crystal  symmetry  system  functional  remark  result
rhombohedral Ta₂W₃  R3̄m  -  hybrid DFT (HSE06)  -  mean density of states in a window of roughly ±0.2 eV centred on EF 0.488 states/eV per atom
tetragonal GaAl₂P₂As  I4̄m2  +1.5% uniaxial strain along [110]  hybrid DFT (HSE06)  -  calculated Eg^dir 2.435 eV
rhombohedral Ti₂B  R3̄m  -  DFT (LDA)  -  lowest zone-center optical phonon frequency (negative if imaginary) 259.8 cm⁻¹
Mg3Ta2O8  R-3m  -  DFT (r2SCAN)  -  lowest zone-center optical phonon frequency (negative if imaginary) 108.8 cm⁻¹; average electronic part of the relative permittivity 3.270; n∞ (orientational average) 1.808; refractive index difference ne − no 0.027
zinc-blende aluminum nitride  -  +1.2% shear strain between [001] and [110]  BEEF-vdW  -  lowest zone-center optical phonon frequency (negative if imaginary) 634.5 cm⁻¹
rhombohedral CaLa₂SnO₆  R3  -  DFT (r2SCAN)  -  cell volume per atom 15 Å³/atom
L12 Ni₃Fe  Pm3̄m  -3% uniaxial strain along [110]  SevenNet-0 (machine-learned potential)  -  E(ε) − E(0) 5.209 meV/atom; stress along the uniaxial loading direction (positive for tension) -5.541 GPa
trigonal ZrSnS₃Se  P3m1  -  hybrid DFT (HSE06)  doubtful: it includes the strain energy of another functional's geometry  formation energy per atom -1.1 eV per atom
tetragonal aluminum arsenide  P4₂/mnm  -3.6% uniaxial strain along [110]  optPBE-vdW  -  E(ε) − E(0) 6.894 meV/atom; stress along the uniaxial loading direction (positive for tension) -2.381 GPa
trigonal Sn₃PtS₆Se₂  P3m1  +2.4% uniaxial strain along [11-20]  HSE12  -  calculated bandgap 1.0 eV
tetragonal ordered SrMo₂Si₁.₅Ge₀.₅C  I4mm  -  vdW-DF-cx  -  mean density of states in a window of roughly ±0.4 eV centred on EF 0.481 states/eV per atom
TiNb3S8  C2/m  -  rVV10  -  mean density of states in a window of roughly ±0.4 eV centred on EF 0.547 states/eV per atom; GH 30.56 GPa; isotropic Young's modulus in the Voigt–Reuss–Hill (VRH) scheme 75.22 GPa; Hill-averaged Poisson ratio 0.231
SrCaSi  F-43m  -  DFT (LDA)  -  directionally averaged hole effective mass (harmonic mean) 0.485 m0; GH 20.77 GPa; isotropic Young's modulus in the Voigt–Reuss–Hill (VRH) scheme 52.53 GPa; second-order elastic constant C11 78.30 GPa; second-order elastic constant C12 16.65 GPa
hexagonal CaCuB  P6̄m2  -  N12  doubtful: it relaxed to a cell whose proportions differ from the given one's by over 8%  mean density of states in a window of roughly ±0.2 eV centred on EF 0.632 states/eV per atom; mean Fermi velocity ⟨vF⟩ 5.677 10⁵ m/s; GH 21.88 GPa; isotropic Young's modulus in the Voigt–Reuss–Hill (VRH) scheme 60.01 GPa; second-order elastic constant C11 121.0 GPa; second-order elastic constant C12 93.15 GPa
monoclinic ScPSe₃  P2₁/m  -  DFT (PBEsol)  -  directionally averaged hole effective mass (harmonic mean) 0.445 m0; GH 17.57 GPa; isotropic Young's modulus in the Voigt–Reuss–Hill (VRH) scheme 45.72 GPa; Hill-averaged Poisson ratio 0.301; longitudinal acoustic velocity (polycrystalline average) 3.641 km/s
orthorhombic Ca₃CdO₄  Pmmm  -  DFT (PBEsol)  -  cell volume per atom 13 Å³/atom